HISS run on indium gallium zinc oxide (InGaZnO₄) (space group P2/m, no. 10), Al replacing Ga paired with a Zn vacancy defect, cation-ordered structure, total magnetic moment 1 μB for q = -1 and 0 μB for q = -2 (remark: one charge is never the lowest (negative U); such values missed their lab check) finished: vertical emission energy for radiative capture of an electron by the defect in charge state -1 = 0.73 eV, vertical photoionization energy for electron emission from charge state -2 = 3.56 eV, vertical photoluminescence energy for hole capture at charge -2 = 0.48 eV, vertical valence-band-to-defect transition energy, initial charge -1 = 3.31 eV